crystal, symmetry, case, method, remark, result
L10 NiCu, -, -2.4% biaxial strain parallel to (001), r2SCAN, doubtful, density of states within about 0.2 eV of the Fermi energy 0.964 states/eV per atom
C15 ZrZn₂, -, 6 GPa, LDA, -, density of states within about 0.2 eV of the Fermi energy 1.190 states/eV per atom
hexagonal Cr₃Co₃Ir₂, No. 187, +1.6% biaxial strain parallel to (0001), PBE, -, density of states within about 0.2 eV of the Fermi energy 1.042 states/eV per atom
orthorhombic WTaIrPt, No. 25, 8 GPa, PBEsol, -, density of states within about 0.2 eV of the Fermi energy 0.633 states/eV per atom; average Fermi velocity 4.436 10⁵ m/s
cubic MoCo₂Al, No. 225, uniaxial strain ∥ [001]: -1.5%, LDA, -, density of states within about 0.2 eV of the Fermi energy 1.170 states/eV per atom; average Fermi velocity 2.044 10⁵ m/s; spin polarization near the Fermi level -35.31 %; largest atomic spin magnetic moment 0.730 Bohr magnetons; energy relative to the unstrained structure -0.054 meV atom⁻¹; σ_uniaxial (tensile > 0) -0.152 GPa
trigonal Ti₄Hf₂CN, No. 164, lattice fixed to that of Ti₄V₂CN, r2SCAN, -, density of states within about 0.2 eV of the Fermi energy 0.631 states/eV per atom
monoclinic AuCr₂MnO₄, No. 12, -, PBE, doubtful, density of states within about 0.2 eV of the Fermi energy 0.167 states/eV per atom; spin polarization near the Fermi level -82.39 %
rhombohedral PbZnSnS₄, No. 160, -, LDA, -, density of states within about 0.2 eV of the Fermi energy 0.280 states/eV per atom
tetragonal Ag₂InN₂I, No. 119, +1% biaxial strain parallel to (001), PBEsol, -, "density of states within about 0.2 eV of the Fermi energy 0.340 states/eV per atom; energy relative to the unstrained structure 2.375 meV atom⁻¹; average in-plane normal stress (+ tensile, − compressive) 2.195 GPa"
trigonal IrCuAl₃, No. 156, "(101̄0) biaxial strain, ε∥ = -3.6%, ε⊥ = 0", PBEsol, -, density of states within about 0.2 eV of the Fermi energy 0.200 states/eV per atom
tetragonal TaSiAs, No. 129, "(001) biaxial strain, ε∥ = +1%, ε⊥ = 0", LDA, -, density of states within about 0.2 eV of the Fermi energy 0.271 states/eV per atom
trigonal NbTa₂, No. 164, -, PBE, -, density of states within about 0.2 eV of the Fermi energy 1.321 states/eV per atom; average Fermi velocity 3.763 10⁵ m/s